DFT results

Calculations on an In atom (neighbours O at 2.01, 2.04, 2.08, 2.22 and 2.34 Å; nearest metal In at 3.23 Å; 3.64 Å from the defect) at an O vacancy (charge +2; the missing O was bonded to 4 In and 1 Zn; nearest metals Zn at 2.3 Å, In at 2.4 Å, In at 2.4 Å, In at 2.5 Å and In at 2.8 Å) in amorphous In-Zn oxide (In:Zn = 2:1) with r2SCAN (remark: not checked against measurements; a learned potential made the glass; includes a lasting rearrangement of the glass; without the cell's charged background, about 0.2 eV higher per unit of positive charge; with the core hole its sign may differ) yield an In 1s binding energy shift in the initial-state approximation, relative to the In mean in the pristine film of -0.13 eV and an In 1s binding energy shift in the initial-state approximation, relative to the same atom without the defect of -0.18 eV. Calculations on an In atom (bonded to 6 O; 3.92 Å from the defect) at an O vacancy with one H 3.7 Å away (charge -1; as H on metal; the missing O was bonded to 3 In; the metals nearest to the vacant site are In at 1.9 Å, In at 2.0 Å, In at 2.4 Å, In at 2.7 Å and Zn at 4.0 Å) in In-Zn-O in the amorphous phase (In:Zn at. ratio 5:1) with r2SCAN (remark: not checked against measurements; a learned potential made the glass; the structure isn't a minimum in HSE06; it may ionize in a larger cell; metals trap two of the electrons, and in HSE06 such forms are almost never as stable as charge +1; without the cell's charged background, about 0.2 eV higher per unit of positive charge; with the core hole its sign may differ) yield an In 1s binding energy shift in the initial-state approximation, relative to the In mean in the pristine film of -0.33 eV and an In 1s binding energy shift in the initial-state approximation, relative to the same atom without the defect of -0.63 eV. With r2SCAN, we obtain for an In atom (bonded to 6 O; 3.45 Å from the defect) at interstitial H (charge -1; as H on metal; nearest metals Ga at 1.6 Å, In at 2.1 Å, In at 2.6 Å, In at 3.2 Å and In at 3.5 Å) in In-Ga-O in the amorphous phase (In:Ga at. ratio 2:1) (remark: not checked against measurements; a learned potential made the glass; usually not the lowest form at this charge; without the cell's charged background, about 0.2 eV higher per unit of positive charge; with the core hole its sign may differ) an In 1s binding energy shift in the initial-state approximation, relative to the In mean in the pristine film of -0.12 eV and an In 1s binding energy shift in the initial-state approximation, relative to the same atom without the defect of 0.00 eV. With r2SCAN, we obtain for an In atom (bonded to 5 O; to 6 O without the defect; 2.32 Å from the defect) at an O vacancy holding two H (charge +2; as one H on metal and a hydroxyl; the missing O was bonded to 2 In and 1 Ga; nearest metals Ga at 1.8 Å, In at 2.0 Å, In at 2.3 Å, In at 3.2 Å and In at 3.5 Å) in amorphous In-Ga-Zn-O (In:Ga:Zn = 10:1:1) (remark: not checked against measurements; a learned potential made the glass; without the cell's charged background, about 0.2 eV higher per unit of positive charge; with the core hole its sign may differ) an In 1s binding energy shift in the initial-state approximation, relative to the In mean in the pristine film of 0.48 eV and an In 1s binding energy shift in the initial-state approximation, relative to the same atom without the defect of 0.43 eV. Calculations on an In atom (bonded to 5 O and 1 H; to 5 O without the defect; 1.85 Å from the defect) at interstitial H (charge -1; as H on metal; nearest metals In at 1.8 Å, In at 1.9 Å, Zn at 2.9 Å, Zn at 3.0 Å and Zn at 3.2 Å) in In-Zn-O in the amorphous phase (In:Zn at. ratio 1:1) with r2SCAN (remark: not checked against measurements; a learned potential made the glass; usually not the lowest form at this charge; without the cell's charged background, about 0.2 eV higher per unit of positive charge; with the core hole its sign may differ) yield an In 1s binding energy shift in the initial-state approximation, relative to the In mean in the pristine film of -0.19 eV and an In 1s binding energy shift in the initial-state approximation, relative to the same atom without the defect of -0.27 eV. With r2SCAN, we obtain for an In atom (neighbours O at 2.12, 2.15, 2.19, 2.20 and 2.39 Å; H at 1.80 Å; nearest metal In at 3.27 Å; 1.8 Å from the defect) at interstitial H (charge -1; as H on metal; nearest metals In at 1.8 Å, In at 2.1 Å, In at 3.1 Å, Ga at 3.3 Å and Ga at 3.3 Å) in amorphous In-Ga oxide (In:Ga = 1:1) (remark: not checked against measurements; a learned potential made the glass; usually not the lowest form at this charge; includes a lasting rearrangement of the glass; without the cell's charged background, about 0.2 eV higher per unit of positive charge; with the core hole its sign may differ) an In 1s binding energy shift in the initial-state approximation, relative to the In mean in the pristine film of -0.20 eV and an In 1s binding energy shift in the initial-state approximation, relative to the same atom without the defect of 0.02 eV. With r2SCAN, we obtain for an In atom (bonded to 6 O and 1 H; to 6 O without the defect; 2.14 Å from the defect) at an O vacancy holding one H (charge +1; as H on metal; the missing O was bonded to 3 In and 1 Ga; nearest metals In at 2.1 Å, Ga at 2.2 Å, In at 2.2 Å, In at 2.5 Å and In at 3.4 Å) in In-Ga-O in the amorphous phase (In:Ga at. ratio 3:1) (remark: not checked against measurements; a learned potential made the glass; without the cell's charged background, about 0.2 eV higher per unit of positive charge; with the core hole its sign may differ) an In 1s binding energy shift in the initial-state approximation, relative to the In mean in the pristine film of 0.36 eV and an In 1s binding energy shift in the initial-state approximation, relative to the same atom without the defect of 0.39 eV. Calculations on an In atom (with a share of the trapped electrons; neighbours O at 2.09, 2.24, 2.32, 2.36 and 2.43 Å; nearest metal Ga at 2.66 Å; 1.85 Å from the defect) at an O vacancy (charge 0; the missing O was bonded to 2 In and 2 Ga; nearest metals Ga at 1.6 Å, In at 1.8 Å, In at 2.5 Å, Ga at 2.8 Å and Zn at 2.9 Å) in amorphous In-Ga-Zn oxide (In:Ga:Zn = 2:3:1) with r2SCAN (remark: not checked against measurements; a learned potential made the glass; with the core hole its sign may differ) yield an In 1s binding energy shift in the initial-state approximation, relative to the In mean in the pristine film of 0.44 eV and an In 1s binding energy shift in the initial-state approximation, relative to the same atom without the defect of 0.54 eV.